Compound	Symmetry	Case	Method	Result	lab value
γ-Ni₂SiO₄	-	-	r2SCAN+U+rVV10	ΔE_f -2.0 eV atom⁻¹	formation enthalpy = -328 kcal/mol (spinel, 298 K)
10H-SiC	P3m1	B on Si's site	r2SCAN, against HSE06's band edges	deepest defect level measured from the nearest band edge 0.67 eV; defect acceptor level above the valence band edge 0.67 eV	-
orthorhombic MgPt₄Au	Cmmm, orthorhombic	-	r2SCAN	D_calc 17.76 g cm⁻³; formation energy with respect to competing phases 60 meV atom⁻¹; E_coh 5.01 eV atom⁻¹; density of states at the Fermi energy 0.71 per eV per atom	-
rhombohedral Cu₄Zn₃Ga₂	R-3m, rhombohedral	-	r2SCAN+rVV10	bulk modulus K 120 GPa	-
tetragonal BaGaBi₂	I4/mmm, tetragonal	-	r2SCAN+rVV10	mean atomic volume 33 Å3/atom	-
LaCuSe2	P21/c	-	r2SCAN	D_calc 6.40 g cm⁻³; formation energy with respect to competing phases -17 meV atom⁻¹; E_coh 4.77 eV atom⁻¹	density = 6.65 g/cm³ (monoclinic, X-ray)
monoclinic Cd₃O₂Cl₂	P2₁/c, monoclinic	-	r2SCAN+rVV10	D_calc 5.73 g cm⁻³; formation energy with respect to competing phases 4 meV atom⁻¹; E_coh 3.12 eV atom⁻¹	-
hexagonal CaCuAs (10-13) surface	P6₃/mmc, hexagonal	-	r2SCAN	E_surf 1.0 J m⁻²	-
hexagonal Ti₃Cr₂Ge₃	P6₃/mcm, hexagonal	-	r2SCAN+rVV10	D_calc 6.47 g cm⁻³; formation energy with respect to competing phases 30 meV atom⁻¹; E_coh 4.80 eV atom⁻¹; density of states at the Fermi energy 0.87 per eV per atom	-
orthorhombic SrHfO₃	Pnma, orthorhombic	-	r2SCAN for the defects, against the other code's G0W0 band edges	p-type pinning energy E_pin(p) − E_VBM(G₀W₀) 1.47 eV; n-type doping limit below the G0W0 CBM 0.27 eV	-
rhombohedral Y₃MoO₆	R-3, rhombohedral	-	HSE06	calculated band gap 3.2 eV	-
triclinic Pd₁₃B₂ (010) surface	P-1, triclinic	-	RPBE	electron work function 4.5 eV	-
rhombohedral Ac₄N₃	R-3m, rhombohedral	-	r2SCAN+D4	mean atomic volume 24 Å3/atom	-
pyrochlore Gd₂Sn₂O₇	-	-	HSE06	magnetization M 0.0 Bohr magnetons per atom	-
3R-TaSe₂	-	-	r2SCAN+rVV10	magnetization M 0.0 Bohr magnetons per atom	-
tetragonal Ag₄SiSe₄	I-4, tetragonal	-	r2SCAN	D_calc 6.37 g cm⁻³; formation energy with respect to competing phases 18 meV atom⁻¹; E_coh 3.19 eV atom⁻¹	-